Computed values

1. trigonal SrCaSi4 (11-20) surface (P-3m1, trigonal), t_film = 7.8 Å: PBEsol density of states within about 0.2 eV of the Fermi level 0.365 states/eV per atom
2. rhombohedral Rh3Cu3S8 (R-3m, rhombohedral): PET-MAD-S 1.6 (machine-learned potential) elastic constant C44 34.73 GPa, Poisson's ratio (Hill average) 0.340
3. PtS2 (Fd-3m), neutral S-on-Pt antisite, 24-atom cell: r2SCAN (remark: doubtful) theoretical widest gap near the Fermi level 0.550 eV [expt.: undoped PtS2 (P-3m1): band gap = 0.95 eV]
4. rhombohedral LuLaO2 (11-20) surface (R-3m, rhombohedral), t_film = 8.4 Å: SevenNet-l3i5 (machine-learned potential) surface energy 0.97 J/m²
5. tetragonal NbGa (I41/amd, tetragonal): PBEsol volume 16.2 Å³ per atom
6. orthorhombic Mg4SSe3 (Pmn21, orthorhombic), arsenic dopant on a sulfur site, 1-in-8 replacement: TASK net spin moment of the cell 1 μB, largest spin moment on one atom 0.365 μB
7. tetragonal GeSi3 (110) surface (I-42d, tetragonal), 15.5 Å thick hydrogen-passivated film: PBEsol electron affinity 3.76 eV
8. cubic FeIr3 (Pm-3m, cubic), bismuth dopant on an iron site, 1-in-8 replacement: PBEsol density of states within about 0.4 eV of the Fermi level 1.157 states/eV per atom, spin polarisation near the Fermi level 20.34 %, net spin moment of the cell 20.1 μB, largest spin moment on one atom 2.654 μB
9. Zr2S3 (C2/m), (010) surface, 10.7 Å film: BEEF-vdW work function 4.37 eV
10. triclinic Hf8CN5 (P1, triclinic), oxygen dopant on a nitrogen site (site 4 of 5), 1-in-10 replacement: HSEsol density of states within about 0.4 eV of the Fermi level 0.366 states/eV per atom
11. tetragonal YRhPO (100) surface (P4/nmm, tetragonal), t_film = 7.8 Å: r2SCAN+rVV10 work function 4.11 eV
12. cubic zinc oxide (ZnO) (F-43m, cubic), hydrogen dopant on an oxygen site, 1-in-16 replacement: PBEsol (remark: doubtful) substitution energy 4.13 eV